Computed values

| compound | space group | method | result |
|---|---|---|---|
| Ti2N2O | Cc | DFT-r2SCAN | cell length a 8.745 angstrom; b 5.142 angstrom; c lattice constant 5.527 angstrom; angle between the a and c axes of the conventional cell 122.5 degrees |
| Mg3Cu2As2Te | P4/mmm | DFT-PBEsol | cell length a 3.987 angstrom; c lattice constant 9.415 angstrom |